[r2SCAN+rVV10] wurtzite AlN with 8.33% Mg and 8.33% Zr on the cation sublattice, (0001) film, biaxial strain ε = -3%, one quasi-random cation arrangement in an Al40Mg4Zr4N48 cell: mean in-plane Born effective charge of N (plane normal to c) = -2.61 e, mean Born effective charge of nitrogen parallel to the c axis = -2.76 e
[r2SCAN+rVV10] wurtzite AlN with Mg and Hf substituting for 12.5% and 12.5% of all cations, respectively, and confined to every second (0001) plane, supercell of Al36Mg6Hf6N48, σ_ij = 0 for all components: mean in-plane Born effective charge of N (plane normal to c) = -2.62 e, mean Born effective charge of nitrogen parallel to the c axis = -2.76 e
[r2SCAN+rVV10] Lu-doped wurtzite Al0.75Sc0.25N with Lu on 2.08% of cation sites, zero pressure, one Al35Sc12LuN48 SQS: mean in-plane Born effective charge of N (plane normal to c) = -2.71 e, mean Born effective charge of nitrogen parallel to the c axis = -2.87 e
[r2SCAN+rVV10] wurtzite Al0.75Sc0.25N with La on 4.17% of the cation sites, stress-free, one quasi-random Al34Sc12La2N48 cell: mean in-plane Born effective charge of N (plane normal to c) = -2.78 e, mean Born effective charge of nitrogen parallel to the c axis = -2.91 e
[r2SCAN+rVV10] wurtzite GaN with Mg on 4.17% of the cation sites and Si on 4.17% of the cation sites, stress-free, one quasi-random Ga44Mg2Si2N48 cell: mean in-plane Born effective charge of N (plane normal to c) = -2.62 e, mean Born effective charge of nitrogen parallel to the c axis = -2.75 e
[r2SCAN+rVV10] wurtzite AlN with B on 4.17% of the cation sites and La on 4.17% of the cation sites, stress-free, one quasi-random Al44B2La2N48 cell: mean in-plane Born effective charge of N (plane normal to c) = -2.60 e, mean Born effective charge of nitrogen parallel to the c axis = -2.75 e
[r2SCAN+rVV10] wurtzite Al0.67Sc0.33N with La on 16.7% of the cation sites, (0001) film at 0% biaxial strain, one quasi-random Al24Sc16La8N48 cell: mean in-plane Born effective charge of N (plane normal to c) = -3.02 e, mean Born effective charge of nitrogen parallel to the c axis = -3.13 e
[r2SCAN+rVV10] wurtzite Al0.75Sc0.25N with substitutional Ca (2.08% of cations) and substitutional O (2.08% of anions), zero pressure, one Al35Sc12CaN47O SQS: mean in-plane Born effective charge of N (plane normal to c) = -2.71 e, mean Born effective charge of nitrogen parallel to the c axis = -2.85 e, mean in-plane Born effective charge of O (plane normal to c) = -2.23 e, mean Born effective charge of oxygen parallel to the c axis = -2.62 e
[r2SCAN+rVV10] wurtzite Al0.75Sc0.25N with substitutional Hf (2.08% of cations) and substitutional C (2.08% of anions), zero pressure, one Al35Sc12HfCN47 SQS: mean in-plane Born effective charge of N (plane normal to c) = -2.73 e, mean Born effective charge of nitrogen parallel to the c axis = -2.89 e, mean in-plane Born effective charge of C (plane normal to c) = -2.45 e, mean Born effective charge of carbon parallel to the c axis = -3.72 e
[r2SCAN+rVV10] wurtzite AlN with Ca on 16.7% of the cation sites and Si on 16.7% of the cation sites, stress-free, one quasi-random Al32Ca8Si8N48 cell: mean in-plane Born effective charge of N (plane normal to c) = -2.61 e, mean Born effective charge of nitrogen parallel to the c axis = -2.70 e
[r2SCAN+rVV10] wurtzite AlN with 16.7% Mg and 16.7% Zr on the cation sublattice, (0001) film, biaxial strain ε = 0%, one quasi-random cation arrangement in an Al32Mg8Zr8N48 cell: mean in-plane Born effective charge of N (plane normal to c) = -2.69 e, mean Born effective charge of nitrogen parallel to the c axis = -2.87 e
[r2SCAN+rVV10] wurtzite AlN with Be on 12.5% of the cation sites and Sn on 12.5% of the cation sites, stress-free, one quasi-random Al36Be6Sn6N48 cell: mean in-plane Born effective charge of N (plane normal to c) = -2.54 e, mean Born effective charge of nitrogen parallel to the c axis = -2.71 e
[r2SCAN+rVV10] wurtzite AlN with 33.3% Mg and 16.7% V on the cation sublattice, zero pressure, one Al24Mg16V8N48 SQS: mean in-plane Born effective charge of N (plane normal to c) = -2.55 e, mean Born effective charge of nitrogen parallel to the c axis = -2.73 e
[r2SCAN+rVV10] wurtzite AlN with 4.17% Zn and 4.17% Si on the cation sublattice, zero pressure, one Al44Zn2Si2N48 SQS: mean in-plane Born effective charge of N (plane normal to c) = -2.53 e, mean Born effective charge of nitrogen parallel to the c axis = -2.68 e
[r2SCAN+rVV10] wurtzite GaN with Zn on 12.5% of the cation sites and Zr on 12.5% of the cation sites, stress-free, one quasi-random Ga36Zn6Zr6N48 cell: mean in-plane Born effective charge of N (plane normal to c) = -2.75 e, mean Born effective charge of nitrogen parallel to the c axis = -2.92 e
[r2SCAN+rVV10] wurtzite AlN with 8.33% Mg and 8.33% Hf on the cation sublattice, (0001) film, biaxial strain ε = 0%, one quasi-random cation arrangement in an Al40Mg4Hf4N48 cell: mean in-plane Born effective charge of N (plane normal to c) = -2.58 e, mean Born effective charge of nitrogen parallel to the c axis = -2.78 e
[r2SCAN+rVV10] wurtzite AlN with 8.33% Ca and 8.33% Zr on the cation sublattice, (0001) film, biaxial strain ε = -2%, one quasi-random cation arrangement in an Al40Ca4Zr4N48 cell: mean in-plane Born effective charge of N (plane normal to c) = -2.65 e, mean Born effective charge of nitrogen parallel to the c axis = -2.79 e
[r2SCAN+rVV10] wurtzite Al0.67Sc0.33N with substitutional Ca on 12.5% of cations, charge-compensated by N vacancies on 4.17% of the N sublattice, zero pressure, one Al26Sc16Ca6N46 SQS: mean in-plane Born effective charge of N (plane normal to c) = -2.79 e, mean Born effective charge of nitrogen parallel to the c axis = -2.98 e
[r2SCAN+rVV10] wurtzite GaN with 16.7% Mg and 16.7% Si on the cation sublattice, (0001) film, biaxial strain ε = +2%, one quasi-random cation arrangement in a Ga32Mg8Si8N48 cell: mean in-plane Born effective charge of N (plane normal to c) = -2.62 e, mean Born effective charge of nitrogen parallel to the c axis = -2.72 e
[r2SCAN+rVV10] B-doped wurtzite Al0.67Sc0.33N with B on 8.33% of cation sites, (0001) film, biaxial strain ε = +2%, one quasi-random cation arrangement in an Al28Sc16B4N48 cell: mean in-plane Born effective charge of N (plane normal to c) = -2.77 e, mean Born effective charge of nitrogen parallel to the c axis = -3.01 e
[r2SCAN+rVV10] wurtzite GaN with 16.7% Zn and 16.7% Zr on the cation sublattice, zero pressure, one Ga32Zn8Zr8N48 SQS: mean in-plane Born effective charge of N (plane normal to c) = -2.79 e, mean Born effective charge of nitrogen parallel to the c axis = -2.95 e
[r2SCAN+rVV10] Ga-doped wurtzite Al0.75Sc0.25N with Ga on 50% of cation sites, zero pressure, one Ga24Sc12Al12N48 SQS: mean in-plane Born effective charge of N (plane normal to c) = -2.75 e, mean Born effective charge of nitrogen parallel to the c axis = -2.89 e
[r2SCAN+rVV10] wurtzite GaN with Ca on 8.33% of the cation sites and Sn on 8.33% of the cation sites, stress-free, one quasi-random Ga40Ca4Sn4N48 cell: mean in-plane Born effective charge of N (plane normal to c) = -2.67 e, mean Born effective charge of nitrogen parallel to the c axis = -2.80 e
[r2SCAN+rVV10] wurtzite AlN with 8.33% Zn and 8.33% Hf on the cation sublattice, (0001) film, biaxial strain ε = -1%, one quasi-random cation arrangement in an Al40Zn4Hf4N48 cell: mean in-plane Born effective charge of N (plane normal to c) = -2.59 e, mean Born effective charge of nitrogen parallel to the c axis = -2.78 e